According to vdW-DF-cx, LiZn2AlS4 [I-42m] has a mean electron mass of 0.23 m_e.
According to r2SCAN+SOC, tetragonal Ca4SnTe5 [I4/mmm] has a mean electron mass of 0.11 m_e.
According to r2SCAN+D3(BJ), monoclinic Fr2AsOCl3F2 [Cm] has a mean electron mass of 0.86 m_e.
According to DFT (LDA), monoclinic Ir2SbAsSe2 [P21] has a mean electron mass of 0.36 m_e.
According to DFT-PBEsol, Sr2Ca2As2S [I4/mmm] (remark: doubtful) has a mean electron mass of 0.12 m_e.
According to vdW-DF3-opt1, ZnCN2 [R-3m] has a mean electron mass of 0.67 m_e.
According to HSE12, tetragonal Ag2GaAlO4 [I-4] has a mean electron mass of 0.33 m_e.
At the mTASK level, tetragonal CuY3N2S2 [P-4m2] shows a mean electron mass of 1.95 m_e.
According to TASK, trigonal CsGaSbH [P3m1] has a mean electron mass of 0.09 m_e.
At the DFT-r2SCAN level, trigonal NaGaAsH [P3m1] shows a mean electron mass of 0.11 m_e.
According to r2SCAN+rVV10, orthorhombic AcLuTe3 [Cmcm] has a mean electron mass of 0.46 m_e.
At the DFT-PBEsol level, monoclinic Na2In2Se3Te [C2] shows a mean electron mass of 0.19 m_e.
At the WC level, triclinic Cu2InAlTeSe3 [P1] (remark: doubtful: the gap is so narrow that the bands may be inverted) shows a mean electron mass of 0.04 m_e.
According to optB88-vdW, monoclinic TaGaOCl4 [C2] has a mean electron mass of 1.00 m_e.
According to DFT-r2SCAN, rhombohedral SbInF6 [R-3] (remark: doubtful) has a mean electron mass of 0.62 m_e.
According to DFT-HSE06, monoclinic Ba5SrS2Se4 [C2/m] (remark: doubtful) has a mean electron mass of 0.41 m_e.
At the DFT-r2SCAN level, Fr2Cs3RbH6 [Cm] (remark: doubtful) shows a mean electron mass of 0.45 m_e.
At the WC level, NaZn2GaO4 [I-42m] shows a mean electron mass of 0.23 m_e.
According to r2SCAN+D3(BJ)-ATM, orthorhombic SrInAlTe2Se2 [Pnc2] has a mean electron mass of 0.26 m_e.
At the DFT-PBEsol level, tetragonal KAlS2 [P-4m2] shows a mean electron mass of 0.31 m_e.
At the MS2 level, In5GaP4Sb2 [C222] (remark: doubtful: the gap is so narrow that the bands may be inverted) shows a mean electron mass of 0.04 m_e.
According to DFT-PBEsol, rhombohedral CuInAl3GaS8 [R3m] has a mean electron mass of 0.17 m_e.
According to DFT-r2SCAN, orthorhombic strontium metaniobate [Pbam] (remark: doubtful: two programs disagree under PBEsol) has a mean electron mass of 0.76 m_e.
At the SCAN+rVV10 level, Ba2Ag2Bi2Se5S [Pm] shows a mean electron mass of 0.33 m_e.